Simulation summary

ordered Sc0.25Al0.75N (R3m), (0001) biaxial strain, ε = +1.5%
functional: DFT (PBEsol)
calculated band gap: 3.0 eV

Zr4RhIn (P4/mmm)
functional: vdW-DF2
electronic DOS in a window of about ±0.2 eV centered on the Fermi energy: 0.799 states/eV per atom

Ba2SiS4 (Ama2)
functional: r2SCAN+D3(BJ)
volume: 28 Å3/atom

Cu4TiTe2S2 (Fmm2)
functional: r2SCAN+SOC
CBM effective mass: 0.64 mₑ